Calculated properties

Ca4Rh2Zn3 in C2/m / r2SCAN / shortest interatomic distance 2.522 Å
Zn$_4$BeSe$_3$Te$_2$ in Imm2, (100) surface plane, 8.1 Å film / r2SCAN / E$_{vac}$ − E$_{CBM}$ 3.3 eV
WNb in Fd-3m, (111) surface plane, 7.4 Å film / HISS / WF 3.4 eV
Al$_2$Cu$_3$Au$_2$ in C2/m, (001) surface plane, 6.3 Å film / r2SCAN / WF 4.3 eV
ScSeS in C2/m, (110) surface plane, 14.5 Å film / r2SCAN / calculated band-gap energy 0.9 eV
NiCo$_3$Fe$_3$ in I4mm, (110) surface plane, 5.2 Å film / PET-OMat-S (machine-learned potential) / surface energy 2.5 J m-2
Hg3Zn2Te5 in Imm2, (010) surface, 11.2 Å film / LDA / E$_{vac}$ − E$_{CBM}$ 4.4 eV
ScSbO4 in C2/c, N substituting for O (next to 2 Sb and 1 Sc), 1 in 16 / PBEsol / cell spin magnetic moment 1 μ_B / max. atomic spin moment m$_s$ 0.606 μ_B
Pt$_3$Co in I4/mmm, (100) surface plane, 5.7 Å film / HSE06 / mean density of states in a window of roughly ±0.2 eV centred on E$_F$ 0.434 states/eV per atom / max. atomic spin moment m$_s$ 2.663 μ_B
SnMn$_4$Sb$_3$ in P-6m2, neutral Sb-on-Mn antisite ($\mathrm{Sb_{Mn}}$) (next to 2 Mn, 3 Sb and 3 Sn), 32-atom cell / PBEsol / mean density of states in a window of roughly ±0.4 eV centred on E$_F$ 0.823 states/eV per atom / spin polarization near E$_F$ -37.11 % / cell spin magnetic moment 40.71 μ_B / max. atomic spin moment m$_s$ 3.104 μ_B
Al$_5$Ni$_3$PtIr in P4mm / LDA / mean density of states in a window of roughly ±0.2 eV centred on E$_F$ 0.337 states/eV per atom
MoTa$_6$ in I4/mmm, Sn-for-Ta substitution ($\mathrm{Sn_{Ta}}$) (site 2 of 3), 1 in 30 / r2SCAN / lattice parameter along the a axis 3.269 Å / c 23.23 Å / ⟨d⟩ from the doped site to its 8 NNs 2.936 Å / volume change per atom 0.530 %